| Compound | Space group | Case | Functional | Remark | Result |
|---|---|---|---|---|---|
| orthorhombic GaNb | Cmcm | - | TM | - | Fermi-surface average of vF 4.524 10⁵ m/s |
| tetragonal RhTi₂ | I4/mmm | -3.6% biaxial strain in (001), no Poisson relaxation | DFT (PBEsol) | - | Fermi-surface average of vF 4.940 10⁵ m/s; strain energy per atom 55.81 meV/atom; average in-plane normal stress (+ tensile, − compressive) -18.10 GPa |
| CuAg3 | Pm-3m | - | DFT (r2SCAN) | doubtful | Fermi-surface average of vF 10.41 10⁵ m/s |
| tetragonal InLaAlSr | P4mm | - | LAK | doubtful | Fermi-surface average of vF 4.903 10⁵ m/s |
| CaPtLi2 | P4/mmm | - | hybrid DFT (HSE06) | doubtful | Fermi-surface average of vF 6.064 10⁵ m/s |
| cubic VPd | Pm-3m | - | DFT (PBEsol) | doubtful | Fermi-surface average of vF 3.097 10⁵ m/s; degree of spin polarisation around EF 42.51 % |
| tetragonal CuAu₃ | P4/mmm | - | DFT (r2SCAN) | doubtful | Fermi-surface average of vF 10.52 10⁵ m/s |
| LiCu3 | Pmm2 | on the lattice of PdCu3 | revTPSS | doubtful | Fermi-surface average of vF 8.427 10⁵ m/s |
| tetragonal CuZnBa₂ | P4/mmm | - | hybrid DFT (HSE06) | doubtful | Fermi-surface average of vF 4.283 10⁵ m/s |
| cubic MgCa₃ | Pm-3m | - | WC | doubtful | Fermi-surface average of vF 3.235 10⁵ m/s |
| AuInSb2 | P4/mmm | - | DFT (r2SCAN) | doubtful | Fermi-surface average of vF 8.460 10⁵ m/s |
| orthorhombic Ti₃La | Cmmm | - | DFT (PBEsol) | doubtful | Fermi-surface average of vF 2.409 10⁵ m/s |
| cubic WCo | Pm-3m | in the CoFe lattice | DFT (LDA) | doubtful | Fermi-surface average of vF 4.616 10⁵ m/s |
| orthorhombic Pd₂Ta | Immm | +1.2% biaxial strain parallel to (001) | MS2 | - | Fermi-surface average of vF 5.037 10⁵ m/s |
| orthorhombic RuMo | Pmma | in the MoPt lattice | DFT (r2SCAN) | doubtful | Fermi-surface average of vF 3.519 10⁵ m/s |
| cubic GaCo₂Zn | Fm-3m | - | DFT (PBEsol) | - | Fermi-surface average of vF 3.602 10⁵ m/s |
| omega-phase Ti | - | - | hybrid DFT (HSE06) | - | Fermi-surface average of vF 2.190 10⁵ m/s |
| Y2InS | R-3m | on the lattice of Sc2InS | r2SCAN+rVV10 | doubtful | Fermi-surface average of vF 4.877 10⁵ m/s |
| rhombohedral GaAuCaBa | R3m | - | DFT (PBEsol) | doubtful | Fermi-surface average of vF 3.466 10⁵ m/s |
| tetragonal Sn₂YLa | P4/mmm | - | rMS-RPBEl | doubtful | Fermi-surface average of vF 3.028 10⁵ m/s |
| NiAs-type ScTe | - | uniaxial strain ∥ [1-100]: +2% | LAK | doubtful | Fermi-surface average of vF 2.935 10⁵ m/s |
| tetragonal Au₂ZrSr | P4/mmm | in the SrZrPd₂ lattice | MS0 | doubtful | Fermi-surface average of vF 3.805 10⁵ m/s |
| Ba3Y | P4/mmm | - | TPSS | doubtful | Fermi-surface average of vF 2.286 10⁵ m/s |
| orthorhombic GaLuCaSi | Amm2 | - | hybrid DFT (HSE06) | doubtful | Fermi-surface average of vF 3.468 10⁵ m/s |
| tetragonal AlMn₂Ge | I4mm | - | DFT (r2SCAN) | - | Fermi-surface average of vF 2.093 10⁵ m/s |
| tetragonal AlNb₂Zr | P4/mmm | - | DFT (PBEsol) | doubtful | Fermi-surface average of vF 3.408 10⁵ m/s |
| orthorhombic LuSi | Cmcm | - | MS-B86bl | doubtful | Fermi-surface average of vF 5.212 10⁵ m/s |
| tetragonal Sn₂LaSb | P4/mmm | - | HSE12s | doubtful | Fermi-surface average of vF 7.372 10⁵ m/s |
| cubic Ag₃Pd | Pm-3m | - | r2SCAN+SOC | - | Fermi-surface average of vF 9.708 10⁵ m/s |
| tetragonal AuRhSc₂ | P4/mmm | - | hybrid DFT (HSE06) | - | Fermi-surface average of vF 6.616 10⁵ m/s; isotropic shear modulus μ (Hill approximation) 48.72 GPa; E_VRH 129.6 GPa; elastic stiffness constant C11 209.3 GPa; elastic stiffness constant C12 73.86 GPa; elastic stiffness constant C13 105.2 GPa |
| orthorhombic InZnMg₂ | Cmmm | - | WC | - | Fermi-surface average of vF 10.84 10⁵ m/s |
| SrPdCd | P-6m2 | - | DFT (r2SCAN) | doubtful | Fermi-surface average of vF 6.648 10⁵ m/s |